Computed values

At the r2SCAN+U level, hexagonal LiMnBO3 shows an averaged Li self-IFC of 80 N/m, an averaged Mn self-IFC of 153 N/m, an averaged B self-IFC of 613 N/m and an averaged O self-IFC of 310 N/m. According to r2SCAN, Cu3O2F2 (P21/c) has an averaged Cu self-IFC of 216 N/m, an averaged O self-IFC of 239 N/m and an averaged F self-IFC of 78 N/m. According to r2SCAN+rVV10, CaCuVTe3 (P21/m, #11) has an averaged Ca self-IFC of 51 N/m, an averaged Cu self-IFC of 58 N/m, an averaged V self-IFC of 91 N/m and an averaged Te self-IFC of 96 N/m. At the r2SCAN level, FeB-type TiB shows an averaged Ti self-IFC of 239 N/m and an averaged B self-IFC of 219 N/m. According to r2SCAN+U, BiCrGeO6 (P42nm, #102) has an averaged Bi self-IFC of 470 N/m, an averaged Cr self-IFC of 348 N/m, an averaged Ge self-IFC of 352 N/m and an averaged O self-IFC of 234 N/m. At the r2SCAN+U level, rhombohedral FeF3 (R-3c, #167) shows an averaged Fe self-IFC of 328 N/m and an averaged F self-IFC of 130 N/m. According to r2SCAN, ScAl(BO3)2 (R-3) has an averaged Sc self-IFC of 229 N/m, an averaged Al self-IFC of 290 N/m, an averaged B self-IFC of 630 N/m and an averaged O self-IFC of 360 N/m. At the r2SCAN level, Gd3AlVS7 (P63, #173) shows an averaged Gd self-IFC of 117 N/m, an averaged Al self-IFC of 219 N/m, an averaged V self-IFC of 150 N/m and an averaged S self-IFC of 127 N/m. At the r2SCAN+rVV10 level, K2Bi8Se13 (C2/m, #12) shows an averaged K self-IFC of 27 N/m, an averaged Bi self-IFC of 88 N/m and an averaged Se self-IFC of 76 N/m. According to r2SCAN+rVV10, TlErTe2 (R-3m, #166) has an averaged Tl self-IFC of 25 N/m, an averaged Er self-IFC of 96 N/m and an averaged Te self-IFC of 76 N/m. At the r2SCAN+rVV10 level, SbAsTe3 (Pnma, #62) shows an averaged Sb self-IFC of 83 N/m, an averaged As self-IFC of 74 N/m and an averaged Te self-IFC of 76 N/m. At the r2SCAN level, skutterudite CeRu4P12 shows an averaged Ce self-IFC of 74 N/m, an averaged Ru self-IFC of 323 N/m and an averaged P self-IFC of 212 N/m.